We ran PBEsol on In₂Ga₂S₅Se (C2) (under uniaxial strain of -4.5% in the [100] direction) and found that its average volume per atom is 20 Å3/atom.